First-principles data

trigonal S5TeZn6 (P3m1, no. 156) | MACE-MPA-0 (machine-learned potential) | bulk modulus: 61 GPa